First-principles data

aqueous cleavage of the Ta-O bond of TaO(OH)2-OTaO(OH)2 (a cluster model of Ta2O5) by oxalic acid, 3 further explicit waters, etchant at 1 mol/L, a path on which the metal first binds the new group by r2SCAN-D4/SMD//B3LYP-D4 (remark: this method missed its lab check; the metal has fewer neighbors than in many solids, so may react far more easily than its film; the metal may hold too few waters; ωB97M-V's barriers on metals are below measured ones; forms with a further bridge, which can be much lower, were left out) => Gibbs energy of activation at 25 °C taken as the largest increase from the reactants or any preceding minimum 62.2 kJ/mol, log10 of the pseudo-first-order Eyring rate constant per bond in s⁻¹ at 25 °C and 1 mol/L etchant 1.9